Compound; Space group; Case; Functional; Density of states within about 0.4 eV of the Fermi energy [states/eV per atom]
trigonal HfZr2CN2; P3m1, #156; P-on-C substitution, 25% P; rSCAN; 0.291
In2SnPb; I-42d; -; r2SCAN; 0.504